Computed values

* bare p(2×2) buckled-dimer (100) surface of silicon modified by adding 10.2 hydrogen atoms per square nanometer, recoil ejection of SiH2 from the surface, one run with SiH2 recoiling as a unit at an initial 6.548 eV along the outward normal, bound to the surface by 2 Si–Si bonds, its Si starting 1.27 Å below the uppermost atom, 1.18 nm² supercell at 0 K: r2SCAN molecular dynamics height gain of the SiH2 after 8.41 fs 0.53 Å, height gain of the SiH2 after 18.07 fs 1.06 Å, height gain of the SiH2 after 29.02 fs 1.53 Å, height gain of the SiH2 after 45.3 fs 2.01 Å, height gain of the SiH2 after 73.9 fs 2.51 Å, height gain of the SiH2 after 124.5 fs 3.01 Å